Calculated properties

triclinic ordered GeSe<sub>0.25</sub>S<sub>0.75</sub> (space group P-1, triclinic), interstitial K (K<sub>i</sub>), an ordered alloy / DD-RSH-CAM (remark: the guest may have taken a host atom's site; this charge state isn't settled) / closest potassium–sulfur distance, charge state +1 2.97 Å / closest potassium–sulfur distance, charge state 0 2.99 Å / closest potassium–sulfur distance, charge state -1 3.00 Å